{"formula": "M-phase (P21/c) HfO2 (110) film with 8 layers of metal ions and vacuum on both sides", "case": "with 3 NH3 taken up on each face per 38 Å² cell", "xc": "r2SCAN on r2SCAN+rVV10 geometries", "remark": "not checked against measurements; some molecules are loosely bound and turn easily; sensitive to the arrangement of H", "vacuum-level difference ΔE_vac between the two sides (absolute value) [eV]": 0.01}
{"formula": "M-phase (P21/c) ZrO2 (001) film with 4 layers of metal ions and vacuum on both sides", "case": "with 2 H2O taken up on each face per 27 Å² cell", "xc": "r2SCAN+rVV10", "remark": "not checked against measurements; sensitive to the arrangement of H", "vacuum-level difference ΔE_vac between the two sides (absolute value) [eV]": 0.00, "ionization potential change ΔI compared with the bare slab (bulk valence band top to vacuum level, both faces averaged) [eV]": -1.25}
{"formula": "M-phase (P21/c) Hf0.5Zr0.5O2 (011) film with 8 layers of metal ions and vacuum on both sides", "case": "Hf and Zr in alternate planes, with 2 H2O taken up on each face per 38 Å² cell", "xc": "r2SCAN on r2SCAN+rVV10 geometries", "remark": "not checked against measurements; sensitive to the arrangement of H", "vacuum-level difference ΔE_vac between the two sides (absolute value) [eV]": 0.12}